Simulation summary

PET-OMat-S (machine-learned potential) run on RuNiAl2 [P4/mmm], -0.5% uniaxial strain parallel to [100] finished: frequency of the lowest Γ-point optical mode (negative values denote imaginary frequencies) = 161.6 cm^-1
PET-MAD-S 1.6 (machine-learned potential) run on Hf2Mo3SiCN3 [Imm2] finished: frequency of the lowest Γ-point optical mode (negative values denote imaginary frequencies) = -77.32 cm^-1
DFT (PBEsol) run on NiSi [Pmmn], +3.6% biaxial strain parallel to (010), zero out-of-plane strain finished: frequency of the lowest Γ-point optical mode (negative values denote imaginary frequencies) = 160.4 cm^-1
DFT (PBEsol) run on Ba2ZrSnO6 [P4/mmm], +2.4% biaxial strain in the (001) plane, other dimensions held finished: frequency of the lowest Γ-point optical mode (negative values denote imaginary frequencies) = 69.25 cm^-1, orientationally averaged electronic relative permittivity εr,∞ = 4.846, mean long-wavelength refractive index = 2.201, signed birefringence (nε − nω) = 0.009
PBE+D3(BJ) run on HfSSe [P3m1], (0001) plane strained biaxially by +1.5% finished: frequency of the lowest Γ-point optical mode (negative values denote imaginary frequencies) = 110.6 cm^-1
DFT (PBEsol) run on CdZnTe2 [P-4m2], (110) plane strained biaxially by -1.2% finished: frequency of the lowest Γ-point optical mode (negative values denote imaginary frequencies) = 40.57 cm^-1
PET-OMat-S (machine-learned potential) run on Ga2Al3P3As2 [R3m] finished: frequency of the lowest Γ-point optical mode (negative values denote imaginary frequencies) = 49.24 cm^-1
GFN1-xTB (tight binding) run on WSSe [R3m], +1.5% biaxial strain parallel to (0001), zero out-of-plane strain finished: frequency of the lowest Γ-point optical mode (negative values denote imaginary frequencies) = 210.5 cm^-1
EAM (force field) run on W2PtNi [Pmmm], (001) plane strained biaxially by +0.5% finished: frequency of the lowest Γ-point optical mode (negative values denote imaginary frequencies) = 29.63 cm^-1
SevenNet-0 (machine-learned potential) run on HfZrW2Cr2 [Imm2] finished: frequency of the lowest Γ-point optical mode (negative values denote imaginary frequencies) = 64.80 cm^-1
SevenNet-l3i5 (machine-learned potential) run on BaSr2Ru3O9 [Cmmm] finished: frequency of the lowest Γ-point optical mode (negative values denote imaginary frequencies) = -92.97 cm^-1
MACE-MPA-0 (machine-learned potential) run on cubic Na3Bi finished: frequency of the lowest Γ-point optical mode (negative values denote imaginary frequencies) = 69.75 cm^-1
DFT (PBE) run on SnSi3Ge4 [P-4m2], -0.8% uniaxial strain parallel to [001] finished: frequency of the lowest Γ-point optical mode (negative values denote imaginary frequencies) = 54.81 cm^-1
DFT (PBEsol) run on LaSc2LuO6 [R3], lattice fixed to that of LaSc2BiO6 finished: frequency of the lowest Γ-point optical mode (negative values denote imaginary frequencies) = 103.5 cm^-1
r2SCAN meta-GGA run on BaSrTi2O6 [Amm2], (001) plane strained biaxially by +1.2% finished: frequency of the lowest Γ-point optical mode (negative values denote imaginary frequencies) = -157.9 cm^-1
PET-OMAD-S (machine-learned potential) run on AlSc4InN6 [C2/m] finished: frequency of the lowest Γ-point optical mode (negative values denote imaginary frequencies) = 141.5 cm^-1
DFT (PBE) run on CdZnSeTe [P3m1], -4.5% uniaxial strain parallel to [1-100] finished: frequency of the lowest Γ-point optical mode (negative values denote imaginary frequencies) = 36.85 cm^-1
DFT (PBE) run on AlGaP2 [P-4m2] finished: frequency of the lowest Γ-point optical mode (negative values denote imaginary frequencies) = 122.2 cm^-1, orientationally averaged electronic relative permittivity εr,∞ = 9.337, mean long-wavelength refractive index = 3.056
r2SCAN meta-GGA run on Al2PAs [R3m] finished: frequency of the lowest Γ-point optical mode (negative values denote imaginary frequencies) = 96.29 cm^-1
DFT (PBE) run on WRe [Cmmm], (100) plane strained biaxially by -2% (remark: doubtful: differences from other cells or methods may come from unequal k-meshes, smearings or other settings) finished: frequency of the lowest Γ-point optical mode (negative values denote imaginary frequencies) = 105.2 cm^-1
r2SCAN+D3(BJ) run on HfPtS2Se2 [P3m1] finished: frequency of the lowest Γ-point optical mode (negative values denote imaginary frequencies) = 25.15 cm^-1
PET-OMat-S (machine-learned potential) run on HfCrN2 [Imm2] finished: frequency of the lowest Γ-point optical mode (negative values denote imaginary frequencies) = 92.14 cm^-1
optB88-vdW run on trigonal Se, (0001) plane strained biaxially by -2.4% finished: frequency of the lowest Γ-point optical mode (negative values denote imaginary frequencies) = 117.8 cm^-1
DFT (PBEsol) run on GeTiO4 [P-4m2] finished: frequency of the lowest Γ-point optical mode (negative values denote imaginary frequencies) = 135.4 cm^-1, orientationally averaged electronic relative permittivity εr,∞ = 6.417
PET-OMAD-S+D3(BJ) (machine-learned potential) run on Al4Se3S [P3m1] finished: frequency of the lowest Γ-point optical mode (negative values denote imaginary frequencies) = 30.56 cm^-1
DFT-LDA run on delta-WN [P-6m2], -2.25% biaxial strain parallel to (0001), zero out-of-plane strain finished: frequency of the lowest Γ-point optical mode (negative values denote imaginary frequencies) = 533.1 cm^-1
MACE-MPA-0 (machine-learned potential) run on Ca2CuBiO4 [P4/mmm] finished: frequency of the lowest Γ-point optical mode (negative values denote imaginary frequencies) = -192.6 cm^-1
DFT (PBE) run on half-Heusler TiPtSn [F-43m] finished: frequency of the lowest Γ-point optical mode (negative values denote imaginary frequencies) = 175.3 cm^-1, orientationally averaged electronic relative permittivity εr,∞ = 20.70, mean long-wavelength refractive index = 4.550, signed birefringence (nε − nω) = 0.000
GFN1-xTB (tight binding) run on Co4GeSi3 [R3], under an applied pressure of 3 GPa finished: frequency of the lowest Γ-point optical mode (negative values denote imaginary frequencies) = 147.3 cm^-1
PET-OMat-S (machine-learned potential) run on Cu4GaVO8 [I-4m2] finished: frequency of the lowest Γ-point optical mode (negative values denote imaginary frequencies) = 100.1 cm^-1
SevenNet-l3i5 (machine-learned potential) run on La2PbZrO6 [R-3] finished: frequency of the lowest Γ-point optical mode (negative values denote imaginary frequencies) = 67.41 cm^-1
CHGNet 0.3.0+D3(BJ) (machine-learned potential) run on cubic perovskite CsPbF3, +1% uniaxial strain parallel to [001] finished: frequency of the lowest Γ-point optical mode (negative values denote imaginary frequencies) = -29.61 cm^-1